low-density a-InGaZnO4 model with ρ = 5.53 g·cm⁻³, O atom (neighbours Ga at 1.86 Å (which has 5 O), Zn at 2.08 Å (5 O), In at 2.25 Å (5 O); 3.36 Å from the defect) at an O vacancy holding one H (charge -1; as H on metal; the missing O was bonded to 3 In and 1 Ga; nearest metals Zn at 1.4 Å, In at 1.8 Å, In at 2.3 Å, Ga at 3.0 Å and Ga at 3.5 Å) by r2SCAN (remark: such values missed their lab check; a learned potential made the glass; metals trap two of the electrons, and in HSE06 such forms are almost never as stable as charge +1; includes a lasting rearrangement of the glass) -> ¹⁷O quadrupolar coupling constant C_Q 5.08 MHz, quadrupole asymmetry parameter η 0.78
transition state of the gas-phase protolysis IrCp(CO)2 + N2H4 → Ir(NH2NH)(CO)2 + CpH, on the singlet potential energy surface by ωB97X-D3(BJ) -> r_H–C (forming bond) 1.18 angstrom, Mayer bond order between the bond-forming H and C atoms 0.72
SiGe (F-43m), recoiling Si atom, bonded to 4 Ge, 144-atom cell at 0 K, kicked along [-1 1 0.2], 43° from pointing at a bonded neighbour, on a line that passes 0.5 Å from the Si atom 3.9 Å ahead by r²SCAN molecular dynamics -> peak displacement of the struck atom (6.91 eV recoil) 2.33 angstrom, peak displacement of the struck atom (8.29 eV recoil) 2.66 angstrom, peak displacement of the struck atom (9.95 eV recoil) 3.05 angstrom, peak displacement of the struck atom (10.9 eV recoil) 3.34 angstrom, peak displacement of the struck atom (11.9 eV recoil) 5.02 angstrom
w-GaN:Sc with Sc at 8.33% of cation sites, (0001) thin film, in-plane biaxial strain +1%, one Ga44Sc4N48 quasirandom supercell, homogeneous ferroelectric switching along the path through the planar h-BN-like configuration by LDA -> ½ΔP on switching, c-axis component 128.6 μC/cm²